Simulation summary

| Compound | Symmetry | Case | Theory | Remark | Result |
|---|---|---|---|---|---|
| Al2O3/4H-SiC(0001) stack | - | O atom (bonded to 1 Si at 1.67 Å and 1 Al at 1.77 Å with an angle of 127°; 2.3 Å from the defect's centre; 0.9 Å into the amorphous Al2O3 from the interface at the Si face (0001) of 4H-SiC) at an O vacancy (charge +2; 2.9 Å into the amorphous Al2O3 from the interface at the Si face (0001) of 4H-SiC) in a stack | PBEsol ΔSCF on HSE06 geometries | atoms' shifts narrowly missed their lab check; one small model of the interface; includes a wider rearrangement of the stack; atoms move off their sites | ΔE_B(O 1s) referenced to the average line position inside the a-Al2O3 layer without the defect -0.53 eV; O 1s initial-state shift with respect to the average binding energy in the interior of the amorphous Al2O3 without the defect 0.01 eV; O 1s CLS, screening part (ref. mean line inside defect-free a-Al2O3) -0.54 eV |
| Zn_2 on monolayer h-BN | - | minimum-energy configuration found, non-reacted with the surface | DFT (PBEsol) | the same calculation in r2SCAN+rVV10 missed its lab check | E_b/n relative to isolated adatoms (positive = attractive) 0.06 eV; energy to remove one atom from the cluster as an isolated adatom 0.13 eV; energy per metal atom referenced to the bulk phase of the metal 1.47 eV; cluster binding energy per atom with respect to atoms in vacuum (> 0 if bound) 0.11 eV |
| transition state in the aqueous cleavage of the Ge-H bond of Ge(GeH3)(SiH3)2-H (a cluster model of SiGe) by F⁻ | - | 3 further explicit waters, etchant at 1 mol/L, direct path with no adduct; at this point: Ge-F forms, Ge-H breaks and H transfer | B3LYP-D4/C-PCM | - | Ge–H_LG distance (LG: leaving group) 2.314 Å; magnitude of the unstable-mode frequency 195 cm⁻¹; r(Ge–F, forming) 1.895 Å; forming bond–leaving group bond angle 174 degrees |
| aqueous oxidation of the Si-H bond of Si-H on the dimer of a nine-atom cage cut from Si(100) and capped with H (a cluster model of silicon) by H2O2 with F⁻ | - | 3 more explicit waters, c(etchant) = 1 mol/L, etchant preassembled, oxidation in multiple steps | ωB97M-V/C-PCM//B3LYP-D4 | this method missed its lab check; the change with temperature is unreliable | log₁₀(k_TST/s⁻¹) per bond (80 °C, [preassociated etchant] = 1 M) -7.3 |
| 3C-SiC | F-43m | B on C's site next to B on Si's site, 3C polytype, charge -1, spin 1/2, about C3v symmetry, nucleus: C with 1 B at 1.70 Å and 3 Si at 1.89 to 1.90 Å, 2.93 Å from the atom with the most spin, mean of 3 alike | DD-PBE0 on HSE06 geometries | - | ¹³C isotropic hyperfine parameter a_iso 12.2 MHz; ¹³C anisotropic hyperfine parameter b (A∥ = a + 2b) 4.86 MHz; Voronoi atomic spin population ρ 0.045 electrons |
| atomic H on tetragonal-phase WSi2(112), Si termination, precovered by 4.8 CH3 groups per nm² | - | cell cross-section 1.24 nm^2 | rev-vdW-DF2 | - | nearest surface W distance from adsorbate H 1.74 Å |
| α-cristobalite SiO2(101) at a hydroxyl coverage of 4.9 nm⁻² (one OH per silanol Si) | - | reaction O-Zr(MeCp)2(OMe)* + H2O → O-Zr(MeCp)2(OH)* + MeOH (co-reactant's ligand exchange; following O-H* + Zr(MeCp)2Me(OMe) → O-Zr(MeCp)2(OMe)* + CH4; the grafted Zr is bonded to one O of the surface), slab area 1.63 nm² per cell | HSE06-D3(BJ)//r2SCAN+rVV10 with a ωB97M-V cluster correction | not checked against measurements | pre-reaction adsorption energy (negative = energetically favorable) -0.46 eV; E_rxn (non-interacting reactants to non-interacting products) -0.05 eV; pre-desorption reaction energy E_rxn (vs. separated reactants) -0.45 eV; desorption energy of the gas-phase product 0.40 eV |
| diamond cubic Si | No. 227 | (Si(i)–Zn(Si)) defect complex, spin-polarized, total moment 1 μB at charge state +1 and 0 μB at charge state 0 | HISS | it has rearranged away from the named sites; such values missed their lab check | emission linewidth at 0 K for electron capture by the +1 charge state 0.04 eV; full width at half maximum of the emission band at 0 K for hole capture at charge 0 0.05 eV |
| S-doped InSb (F-43m, 4.5×10²⁰ cm⁻³, 3.12% of Sb sites substituted) | - | periodic dopant array, charge state q = 0, cell fixed to the undoped r2SCAN+rVV10 lattice, no SOC | LAK on r2SCAN geometries | the same calculation in HSE06 missed its lab check; the Fermi level is uncertain; the sampled k-points may miss some valleys | height of the Fermi level above the valence band top 1.184 eV; blue shift of the absorption edge 0.915 eV |
| beta-Si3N4 | P63/m | Mg on Si's site next to Si on N's site, charge 0, spin 1/2, on the N site with 3 Si at a mean 1.73 Å, about Cs symmetry, nucleus: Si with 3 N at 1.75 to 1.76 Å, with the most spin | HSE06 hybrid DFT | the isotropic part lacks core polarization | smallest-magnitude principal value of the ²⁹Si hyperfine tensor -601 MHz; ²⁹Si hyperfine parameter A_2 (principal values ordered by magnitude) -601 MHz; ²⁹Si A-tensor eigenvalue of greatest magnitude -702 MHz |
| monoclinic HfO2 | No. 14 | (W(Hf)–Sr(Hf)) defect complex, charge -1, spin 1/2, about C1 symmetry, nucleus: Hf with 7 O at 2.04 to 2.22 Å, 3.39 Å from the atom with the most spin | r2SCAN on HSE06 geometries | - | Voronoi atomic spin population ρ 0.007 electrons |
| aqueous-phase conversion of [Hf(C3H2O4)(OH)4]²⁻ to [Hf(C3H2O4)2(OH)2]²⁻ with uptake of one C3H4O4 and release of 2 H2O | - | ligand, in any protonation state: malonate | LC-ωPBE-D3(BJ)/SMD//B3LYP-D4 with no outer waters | not checked against measurements, and ωB97M-V/SMD's mean absolute error on binding constants is 9.3 log units | common logarithm of the reaction equilibrium constant at 25 °C 15.9 |
| a 6-atom Zn cluster on TiN(111), with a full layer of F in the places of the next N | - | unreacted with the surface | r2SCAN+rVV10 | this method missed its lab check; a larger cell may hold a lower, longer shape; an idealized termination | energy of the heaped or upright form relative to the flat-lying form -0.20 eV |
| reaction Mo(CH2CHCH2)Cp(CO)2* + O* → Mo(cyclo[CCHCHCHCH])(CH2CHCH2)(CO)2* + OH* on Mo(110) precovered with 9.1 O per nm² | - | cell cross-section 1.75 nm^2 | optB88-vdW//rev-vdW-DF2 | the same calculation in rev-vdW-DF2 missed its lab check on clean surfaces' barriers | E_TS − E_IS, with the reactants adsorbed separately as the initial state 1.91 eV |
| Al(CH2CHCH2)(N(CH3)2) adsorbed on Al-terminated NiAl(100) | - | - | rev-vdW-DF2 | - | adsorbate net charge from Bader charge analysis -1.35 e; ΔΦ (after minus before adsorption) at one adsorbate per 1.0 nm² -0.37 eV; highest harmonic wavenumber of the adsorbate 2995 cm⁻¹ |
| amorphous indium-zinc oxide (1:2 In:Zn) | - | O atom (neighbours Zn at 1.94 Å (which has 4 O), Zn at 1.97 Å (4 O), Zn at 2.00 Å (4 O), In at 2.19 Å (4 O); 3.15 Å from the defect) at an O vacancy (charge 0; the missing O was bonded to 1 In and 3 Zn; nearest metals Zn at 1.6 Å, In at 1.6 Å, Zn at 2.2 Å, Zn at 2.8 Å and In at 3.3 Å) | LAK on r2SCAN geometries | such values missed their lab check; a learned potential made the glass; it may ionize in a larger cell | ¹⁷O NMR quadrupolar coupling parameter C_Q -2.67 MHz; asymmetry parameter η of the electric field gradient tensor 0.62 |